Calculations on Al(C2H5)3 adsorbed on Al-terminated Al3Ti(110) precovered with 5.0 C2H5 per nm² (1.4 nm² cell) with rev-vdW-DF2 (remark: it may split as it lands) yield a change in work function due to adsorption of 0.15 eV and a wavenumber of the stiffest harmonic adsorbate mode of 2990 cm^-1.
With rev-vdW-DF2, we obtain for F(ads) on Al$_{3}$Ta(110) (Al termination, C precoverage 9.3 nm⁻²) (surface cell area 1.4 nm²) (remark: the surface itself rearranges; the layer rearranges into a lower form than its reference; the search may have missed a lower arrangement of the layer; may include a further rebuilding of the surface) a change in work function due to adsorption of -0.10 eV and a wavenumber of the stiffest harmonic adsorbate mode of 406 cm^-1.
Calculations on CH on Al/Co-terminated CoAl(110) with 14.3 preadsorbed Al atoms/nm² (surface cell area 0.91 nm²) with rev-vdW-DF2 (remark: the surface itself rearranges) yield a change in work function due to adsorption of -0.15 eV and a wavenumber of the stiffest harmonic adsorbate mode of 2933 cm^-1.
Calculations on Ta[N(CH3)2]5 on the clean Al(111) surface (coverage 0.91 × 10¹⁴ cm⁻², molecular state) with r²SCAN+rVV10 yield an adsorbate-induced work function change of -0.67 eV.
With rev-vdW-DF2, we obtain for AlH3(N(CH3)3) adsorbed on Al-terminated γ-TiAl(110) precovered with 19.0 Ti per nm² (surface cell area 1.37 nm²) (remark: the surface itself rearranges; a bond is so stretched that an adsorbate may be little more than its pieces; the layer rearranges into a lower form than its reference; an adsorbed state may be short-lived; it may split as it lands) a change in work function due to adsorption of -0.67 eV and a wavenumber of the stiffest harmonic adsorbate mode of 3043 cm^-1.